{"compound": "CdSb2S4", "space_group": "C2/m", "method": "HSE06 hybrid DFT", "volume [Å^3/atom]": 26.8}
{"compound": "In5As3Se3", "space_group": "Cm", "method": "r²SCAN+rVV10", "volume [Å^3/atom]": 28.8}
{"compound": "Ga2Si2O7", "space_group": "P2_1/c", "method": "r2SCAN meta-GGA", "net spin moment [μB/atom]": 0.00}
{"compound": "Sr4LaO(BO3)3", "space_group": "Cm", "method": "r2SCAN meta-GGA", "theoretical band-gap energy [eV]": 4.62}
{"compound": "BiInO2 (bismuth indium oxide)", "space_group": "P6_3/mmc", "system": "(21-30) surface plane", "method": "r²SCAN+rVV10", "specific surface energy [J/m^2]": 1.02}
{"compound": "Hf2PbC (hafnium lead carbide)", "space_group": "P6_3/mmc", "method": "isotropic Eliashberg theory in r²SCAN", "isotropic Eliashberg T_c [K]": 0.4}
{"compound": "ordered CdSiAs0.5P1.5", "space_group": "C2", "method": "AMSET without the carriers' screening of phonons (r²SCAN's bands fitted to HSE06's, with spin-orbit coupling)", "relative contribution of polar optical phonons to electron scattering in the pure crystal at 300 K [%]": 93, "ratio of the maximum n-type power factor along the best axis to the worst-axis power factor at the same carrier concentration (AMSET, 300 K)": 1.8, "maximum n-type power factor along the best axis at 300 K (AMSET) [μW/(cm K²)]": 8.3, "n-type electrical conductivity from AMSET at a carrier density of 10¹⁹ cm⁻³ and T = 300 K [S/cm]": 217, "AMSET-calculated mobility at 300 K for an electron concentration of 10¹⁹ cm⁻³ [cm2/V·s]": 135}
{"compound": "Ti3NbIn2N2 (titanium niobium indium nitride)", "space_group": "P3m1", "method": "r2SCAN meta-GGA", "remark": "the magnetic order is undecided", "maximum on-site magnetic moment [μ_B]": 0.06, "magnetization [T]": 0.01, "abs(P(E_F)) [%]": 1, "energetic preference for ferromagnetism over the lowest-lying alternative ordering [meV per magnetic atom]": 1}
{"compound": "Sr3(AsO4)2", "space_group": "R-3m", "system": "(01-15) surface", "method": "r2SCAN meta-GGA", "specific surface energy [J/m^2]": 0.75}
{"compound": "Sr2VCl6", "space_group": "C2/m", "method": "r²SCAN+U+rVV10", "remark": "without scattering by spins", "κ_L along a at 300 K (BTE, r2SCAN+U) [W m-1 K-1]": 2.32, "b-axis lattice thermal conductivity κ_l at T = 300 K from Boltzmann transport theory at the r²SCAN+U level [W m-1 K-1]": 3.79, "κ_L along c at 300 K (r2SCAN+U, phonon BTE) [W m-1 K-1]": 2.10, "average lattice thermal conductivity of the isotopically pure crystal at 300 K (BTE, r2SCAN+U) [W m-1 K-1]": 2.75, "lattice thermal conductivity along the most conductive direction at 300 K (dispersion-corrected r2SCAN+U) [W m-1 K-1]": 3.8}
{"compound": "Pb3SnTe4", "space_group": "Cmmm", "method": "r²SCANh", "heat of formation [eV/atom]": -0.45}
{"compound": "ordered PbZr0.5Ti0.5O3", "space_group": "P4mm", "method": "HSE06 hybrid DFT", "theoretical minimum direct energy gap [eV]": 3.93}
{"compound": "post-perovskite NaIrO3(011)", "method": "r2SCAN meta-GGA", "work function φ [eV]": 5.52}
{"compound": "ZnIn2SnSb4 (zinc indium tin antimonide)", "space_group": "I-42m", "system": "temperature: 300, grain: 20", "method": "Boltzmann equation in PET-MAD, on a structure that the potential relaxed and DFT didn't", "remark": "without scattering by electrons", "phononic thermal conductivity κ_ph parallel to the crystallographic b axis at 300 K from the BTE with a machine learning potential (MLP) [W m-1 K-1]": 11.77, "κ_L along c at 300 K (MLIP-BTE) [W m-1 K-1]": 11.49, "direction-averaged κ_L for 20 nm grains at 300 K from the phonon BTE with an MLIP [W m-1 K-1]": 2.15}
{"compound": "Cu4HfTe4", "space_group": "I-42m", "method": "an optimally tuned hybrid (PBE-based)", "tuned amount of Fock exchange in the short range [%]": 27.9, "WF spread Ω for the orbital used to tune the hybrid [Å²]": 3.43}
{"compound": "LaCrAsO6", "space_group": "Cc", "method": "r²SCAN+U", "volume [Å^3/atom]": 12.4}